First-principles data

Boltzmann equation in PET-MAD, on a structure that the potential relaxed and DFT didn't predicts that dipotassium tungstate (#227) (temperature: 300) has an orientationally averaged κph at T = 300 K from the BTE with MLIP force constants of 1.69 W/mK, a κL along the highest-κL direction (BTE, MLIP, 300 K) of 1.69 W/mK, a LTC in the most thermally resistive direction at 300 K from the phonon Boltzmann equation with MLIP force constants of 1.69 W/mK, a κL anisotropy (max/min) at 300 K from the phonon BTE with an ML potential of 1.00, an average isotopically pure lattice thermal conductivity at 300 K (BTE, machine-learning potential) of 1.70 W/mK and an average phonon broadening relative to mode frequency at 300 K from the BTE with a machine-learning force field of 4.6 %.

Boltzmann equation in PET-MAD, on a structure that the potential relaxed and DFT didn't predicts that ZnSc2S4 (Fd-3m) (temperature: 300, grain: 50) has an orientationally averaged κph at T = 300 K from the BTE with MLIP force constants of 9.80 W/mK, a κL along the highest-κL direction (BTE, MLIP, 300 K) of 9.80 W/mK, a LTC in the most thermally resistive direction at 300 K from the phonon Boltzmann equation with MLIP force constants of 9.80 W/mK, a κL anisotropy (max/min) at 300 K from the phonon BTE with an ML potential of 1.00, an average isotopically pure lattice thermal conductivity at 300 K (BTE, machine-learning potential) of 9.89 W/mK and an average phonon broadening relative to mode frequency at 300 K from the BTE with a machine-learning force field of 1.4 %.

Boltzmann equation in PET-MAD, on a structure that the potential relaxed and DFT didn't predicts that RbSrSb (P63/mmc) (temperature: 300) has an orientationally averaged κph at T = 300 K from the BTE with MLIP force constants of 1.26 W/mK, a κL along the highest-κL direction (BTE, MLIP, 300 K) of 1.27 W/mK, a LTC in the most thermally resistive direction at 300 K from the phonon Boltzmann equation with MLIP force constants of 1.26 W/mK, a κL anisotropy (max/min) at 300 K from the phonon BTE with an ML potential of 1.00, an average isotopically pure lattice thermal conductivity at 300 K (BTE, machine-learning potential) of 1.27 W/mK and an average phonon broadening relative to mode frequency at 300 K from the BTE with a machine-learning force field of 3.6 %.

Boltzmann equation in PET-MAD, on a structure that the potential relaxed and DFT didn't predicts that CaMgGeO4 olivine (temperature: 300) has an orientationally averaged κph at T = 300 K from the BTE with MLIP force constants of 6.80 W/mK, a κL along the highest-κL direction (BTE, MLIP, 300 K) of 7.86 W/mK, a LTC in the most thermally resistive direction at 300 K from the phonon Boltzmann equation with MLIP force constants of 5.39 W/mK, a κL anisotropy (max/min) at 300 K from the phonon BTE with an ML potential of 1.46, an average isotopically pure lattice thermal conductivity at 300 K (BTE, machine-learning potential) of 6.90 W/mK and an average phonon broadening relative to mode frequency at 300 K from the BTE with a machine-learning force field of 1.6 %.

Boltzmann equation in PET-OMat, on a structure that the potential relaxed and DFT didn't gives Sm2ONBr (#164) (temperature: 300) an orientationally averaged κph at T = 300 K from the BTE with MLIP force constants of 6.08 W/mK, a κL along the highest-κL direction (BTE, MLIP, 300 K) of 8.30 W/mK, a LTC in the most thermally resistive direction at 300 K from the phonon Boltzmann equation with MLIP force constants of 1.63 W/mK, a κL anisotropy (max/min) at 300 K from the phonon BTE with an ML potential of 5.09, an average isotopically pure lattice thermal conductivity at 300 K (BTE, machine-learning potential) of 6.31 W/mK and an average phonon broadening relative to mode frequency at 300 K from the BTE with a machine-learning force field of 1.5 %.

Boltzmann equation in PET-MAD (on a structure that the potential relaxed and DFT didn't) predicts that CaZnAs4 (#88) (temperature: 300) has an orientationally averaged κph at T = 300 K from the BTE with MLIP force constants of 0.90 W/mK, a κL along the highest-κL direction (BTE, MLIP, 300 K) of 1.00 W/mK, a LTC in the most thermally resistive direction at 300 K from the phonon Boltzmann equation with MLIP force constants of 0.60 W/mK, a κL anisotropy (max/min) at 300 K from the phonon BTE with an ML potential of 1.85, an average isotopically pure lattice thermal conductivity at 300 K (BTE, machine-learning potential) of 0.90 W/mK and an average phonon broadening relative to mode frequency at 300 K from the BTE with a machine-learning force field of 5.3 %.

Boltzmann equation in PET-MAD, on a structure that the potential relaxed and DFT didn't gives Ba3In2O6 (#139) (temperature: 300) an orientationally averaged κph at T = 300 K from the BTE with MLIP force constants of 2.65 W/mK, a κL along the highest-κL direction (BTE, MLIP, 300 K) of 2.99 W/mK, a LTC in the most thermally resistive direction at 300 K from the phonon Boltzmann equation with MLIP force constants of 1.99 W/mK, a κL anisotropy (max/min) at 300 K from the phonon BTE with an ML potential of 1.50, an average isotopically pure lattice thermal conductivity at 300 K (BTE, machine-learning potential) of 2.66 W/mK and an average phonon broadening relative to mode frequency at 300 K from the BTE with a machine-learning force field of 4.1 %.

Boltzmann equation in PET-MAD, on a structure that the potential relaxed and DFT didn't gives Fr3AgSi4 (Pmmn) (temperature: 300) an orientationally averaged κph at T = 300 K from the BTE with MLIP force constants of 0.48 W/mK, a κL along the highest-κL direction (BTE, MLIP, 300 K) of 0.84 W/mK, a LTC in the most thermally resistive direction at 300 K from the phonon Boltzmann equation with MLIP force constants of 0.21 W/mK, a κL anisotropy (max/min) at 300 K from the phonon BTE with an ML potential of 3.96, an average isotopically pure lattice thermal conductivity at 300 K (BTE, machine-learning potential) of 0.48 W/mK and an average phonon broadening relative to mode frequency at 300 K from the BTE with a machine-learning force field of 4.5 %.

Boltzmann equation in PET-MAD, on a structure that the potential relaxed and DFT didn't predicts that Cs2AgAuO2 (#69) (temperature: 300) has an orientationally averaged κph at T = 300 K from the BTE with MLIP force constants of 1.12 W/mK, a κL along the highest-κL direction (BTE, MLIP, 300 K) of 1.38 W/mK, a LTC in the most thermally resistive direction at 300 K from the phonon Boltzmann equation with MLIP force constants of 0.98 W/mK, a κL anisotropy (max/min) at 300 K from the phonon BTE with an ML potential of 1.40, an average isotopically pure lattice thermal conductivity at 300 K (BTE, machine-learning potential) of 1.13 W/mK and an average phonon broadening relative to mode frequency at 300 K from the BTE with a machine-learning force field of 3.2 %.

Boltzmann equation in PET-MAD, on a structure that the potential relaxed and DFT didn't predicts that La2ZnSiO6 (#148) (temperature: 300, grain: 20) has an orientationally averaged κph at T = 300 K from the BTE with MLIP force constants of 2.83 W/mK, a κL along the highest-κL direction (BTE, MLIP, 300 K) of 3.47 W/mK, a LTC in the most thermally resistive direction at 300 K from the phonon Boltzmann equation with MLIP force constants of 2.51 W/mK, a κL anisotropy (max/min) at 300 K from the phonon BTE with an ML potential of 1.38, an average isotopically pure lattice thermal conductivity at 300 K (BTE, machine-learning potential) of 2.85 W/mK and an average phonon broadening relative to mode frequency at 300 K from the BTE with a machine-learning force field of 3.6 %.

Boltzmann equation in PET-MAD, on a structure that the potential relaxed and DFT didn't predicts that Pt4SeS3 (#121) (temperature: 300) has an orientationally averaged κph at T = 300 K from the BTE with MLIP force constants of 47.42 W/mK, a κL along the highest-κL direction (BTE, MLIP, 300 K) of 52.15 W/mK, a LTC in the most thermally resistive direction at 300 K from the phonon Boltzmann equation with MLIP force constants of 37.97 W/mK, a κL anisotropy (max/min) at 300 K from the phonon BTE with an ML potential of 1.37, an average isotopically pure lattice thermal conductivity at 300 K (BTE, machine-learning potential) of 48.57 W/mK and an average phonon broadening relative to mode frequency at 300 K from the BTE with a machine-learning force field of 0.3 %.

Boltzmann equation in PET-MAD, on a structure that the potential relaxed and DFT didn't predicts that LaBiS3 (P21/m) (temperature: 300) has an orientationally averaged κph at T = 300 K from the BTE with MLIP force constants of 1.26 W/mK, a κL along the highest-κL direction (BTE, MLIP, 300 K) of 1.92 W/mK, a LTC in the most thermally resistive direction at 300 K from the phonon Boltzmann equation with MLIP force constants of 0.82 W/mK, a κL anisotropy (max/min) at 300 K from the phonon BTE with an ML potential of 2.34, an average isotopically pure lattice thermal conductivity at 300 K (BTE, machine-learning potential) of 1.26 W/mK and an average phonon broadening relative to mode frequency at 300 K from the BTE with a machine-learning force field of 4.0 %.

Boltzmann equation in PET-MAD, on a structure that the potential relaxed and DFT didn't predicts that Na2HgHfO4 (#13) (temperature: 300) has an orientationally averaged κph at T = 300 K from the BTE with MLIP force constants of 2.51 W/mK, a κL along the highest-κL direction (BTE, MLIP, 300 K) of 4.00 W/mK, a LTC in the most thermally resistive direction at 300 K from the phonon Boltzmann equation with MLIP force constants of 1.47 W/mK, a κL anisotropy (max/min) at 300 K from the phonon BTE with an ML potential of 2.73, an average isotopically pure lattice thermal conductivity at 300 K (BTE, machine-learning potential) of 2.52 W/mK and an average phonon broadening relative to mode frequency at 300 K from the BTE with a machine-learning force field of 3.1 %.

Boltzmann equation in PET-OMat (on a structure that the potential relaxed and DFT didn't) predicts that PbGeTeO6 (#149) (temperature: 300) has an orientationally averaged κph at T = 300 K from the BTE with MLIP force constants of 4.40 W/mK, a κL along the highest-κL direction (BTE, MLIP, 300 K) of 5.50 W/mK, a LTC in the most thermally resistive direction at 300 K from the phonon Boltzmann equation with MLIP force constants of 2.30 W/mK, a κL anisotropy (max/min) at 300 K from the phonon BTE with an ML potential of 2.34, an average isotopically pure lattice thermal conductivity at 300 K (BTE, machine-learning potential) of 4.50 W/mK and an average phonon broadening relative to mode frequency at 300 K from the BTE with a machine-learning force field of 1.5 %.

Boltzmann equation in PET-MAD, on a structure that the potential relaxed and DFT didn't predicts that delafossite copper scandium oxide (#166) (temperature: 300) has an orientationally averaged κph at T = 300 K from the BTE with MLIP force constants of 24.98 W/mK, a κL along the highest-κL direction (BTE, MLIP, 300 K) of 36.51 W/mK, a LTC in the most thermally resistive direction at 300 K from the phonon Boltzmann equation with MLIP force constants of 19.22 W/mK, a κL anisotropy (max/min) at 300 K from the phonon BTE with an ML potential of 1.90, an average isotopically pure lattice thermal conductivity at 300 K (BTE, machine-learning potential) of 25.55 W/mK and an average phonon broadening relative to mode frequency at 300 K from the BTE with a machine-learning force field of 1.5 %.

Boltzmann equation in PET-MAD (on a structure that the potential relaxed and DFT didn't) predicts that CaPtO2 (#12) (temperature: 300, grain: 20) has an orientationally averaged κph at T = 300 K from the BTE with MLIP force constants of 21.50 W/mK, a κL along the highest-κL direction (BTE, MLIP, 300 K) of 41.10 W/mK, a LTC in the most thermally resistive direction at 300 K from the phonon Boltzmann equation with MLIP force constants of 8.60 W/mK, a κL anisotropy (max/min) at 300 K from the phonon BTE with an ML potential of 4.79, an average isotopically pure lattice thermal conductivity at 300 K (BTE, machine-learning potential) of 21.70 W/mK and an average phonon broadening relative to mode frequency at 300 K from the BTE with a machine-learning force field of 1.5 %.

In experiments on ZrO2 (phase not stated), the thermal conductivity is 2.1 W/(m K) (ceramic, 298 K). Boltzmann equation in PET-OMAD (on a structure that the potential relaxed and DFT didn't) predicts that polar orthorhombic zirconium dioxide (temperature: 300) has an orientationally averaged κph at T = 300 K from the BTE with MLIP force constants of 8.40 W/mK, a κL along the highest-κL direction (BTE, MLIP, 300 K) of 8.70 W/mK, a LTC in the most thermally resistive direction at 300 K from the phonon Boltzmann equation with MLIP force constants of 7.80 W/mK, a κL anisotropy (max/min) at 300 K from the phonon BTE with an ML potential of 1.12, an average isotopically pure lattice thermal conductivity at 300 K (BTE, machine-learning potential) of 8.40 W/mK and an average phonon broadening relative to mode frequency at 300 K from the BTE with a machine-learning force field of 1.9 %.

Boltzmann equation in PET-MAD, on a structure that the potential relaxed and DFT didn't gives RbBaP (#62) (temperature: 300) an orientationally averaged κph at T = 300 K from the BTE with MLIP force constants of 0.99 W/mK, a κL along the highest-κL direction (BTE, MLIP, 300 K) of 1.09 W/mK, a LTC in the most thermally resistive direction at 300 K from the phonon Boltzmann equation with MLIP force constants of 0.80 W/mK, a κL anisotropy (max/min) at 300 K from the phonon BTE with an ML potential of 1.37, an average isotopically pure lattice thermal conductivity at 300 K (BTE, machine-learning potential) of 0.99 W/mK and an average phonon broadening relative to mode frequency at 300 K from the BTE with a machine-learning force field of 3.1 %.

Boltzmann equation in PET-MAD (on a structure that the potential relaxed and DFT didn't) gives ZrCuSiAs-type LaZnAsO (#129) (temperature: 300) an orientationally averaged κph at T = 300 K from the BTE with MLIP force constants of 5.80 W/mK, a κL along the highest-κL direction (BTE, MLIP, 300 K) of 7.50 W/mK, a LTC in the most thermally resistive direction at 300 K from the phonon Boltzmann equation with MLIP force constants of 2.40 W/mK, a κL anisotropy (max/min) at 300 K from the phonon BTE with an ML potential of 3.06, an average isotopically pure lattice thermal conductivity at 300 K (BTE, machine-learning potential) of 5.80 W/mK and an average phonon broadening relative to mode frequency at 300 K from the BTE with a machine-learning force field of 2.2 %.

Boltzmann equation in PET-MAD, on a structure that the potential relaxed and DFT didn't gives BaHg2P2 (#164) (temperature: 300) an orientationally averaged κph at T = 300 K from the BTE with MLIP force constants of 1.00 W/mK, a κL along the highest-κL direction (BTE, MLIP, 300 K) of 1.18 W/mK, a LTC in the most thermally resistive direction at 300 K from the phonon Boltzmann equation with MLIP force constants of 0.62 W/mK, a κL anisotropy (max/min) at 300 K from the phonon BTE with an ML potential of 1.92, an average isotopically pure lattice thermal conductivity at 300 K (BTE, machine-learning potential) of 1.00 W/mK and an average phonon broadening relative to mode frequency at 300 K from the BTE with a machine-learning force field of 7.9 %.

Boltzmann equation in PET-MAD, on a structure that the potential relaxed and DFT didn't predicts that KLaPdO3 (#12) (temperature: 300) has an orientationally averaged κph at T = 300 K from the BTE with MLIP force constants of 3.57 W/mK, a κL along the highest-κL direction (BTE, MLIP, 300 K) of 5.12 W/mK, a LTC in the most thermally resistive direction at 300 K from the phonon Boltzmann equation with MLIP force constants of 1.23 W/mK, a κL anisotropy (max/min) at 300 K from the phonon BTE with an ML potential of 4.15, an average isotopically pure lattice thermal conductivity at 300 K (BTE, machine-learning potential) of 3.59 W/mK and an average phonon broadening relative to mode frequency at 300 K from the BTE with a machine-learning force field of 3.6 %.

Boltzmann equation in PET-MAD, on a structure that the potential relaxed and DFT didn't predicts that osmium diphosphide (#58) (temperature: 300) has an orientationally averaged κph at T = 300 K from the BTE with MLIP force constants of 36.49 W/mK, a κL along the highest-κL direction (BTE, MLIP, 300 K) of 37.59 W/mK, a LTC in the most thermally resistive direction at 300 K from the phonon Boltzmann equation with MLIP force constants of 35.44 W/mK, a κL anisotropy (max/min) at 300 K from the phonon BTE with an ML potential of 1.06, an average isotopically pure lattice thermal conductivity at 300 K (BTE, machine-learning potential) of 37.18 W/mK and an average phonon broadening relative to mode frequency at 300 K from the BTE with a machine-learning force field of 0.6 %.

Boltzmann equation in PET-OMat, on a structure that the potential relaxed and DFT didn't predicts that Ce2N2Te (I4/mmm) (temperature: 300) has an orientationally averaged κph at T = 300 K from the BTE with MLIP force constants of 8.68 W/mK, a κL along the highest-κL direction (BTE, MLIP, 300 K) of 11.81 W/mK, a LTC in the most thermally resistive direction at 300 K from the phonon Boltzmann equation with MLIP force constants of 2.43 W/mK, a κL anisotropy (max/min) at 300 K from the phonon BTE with an ML potential of 4.87, an average isotopically pure lattice thermal conductivity at 300 K (BTE, machine-learning potential) of 8.85 W/mK and an average phonon broadening relative to mode frequency at 300 K from the BTE with a machine-learning force field of 1.5 %.

Boltzmann equation in PET-MAD, on a structure that the potential relaxed and DFT didn't gives CuRhO2 (P63/mmc) (temperature: 300) an orientationally averaged κph at T = 300 K from the BTE with MLIP force constants of 55.65 W/mK, a κL along the highest-κL direction (BTE, MLIP, 300 K) of 58.64 W/mK, a LTC in the most thermally resistive direction at 300 K from the phonon Boltzmann equation with MLIP force constants of 49.69 W/mK, a κL anisotropy (max/min) at 300 K from the phonon BTE with an ML potential of 1.18, an average isotopically pure lattice thermal conductivity at 300 K (BTE, machine-learning potential) of 57.61 W/mK and an average phonon broadening relative to mode frequency at 300 K from the BTE with a machine-learning force field of 1.6 %.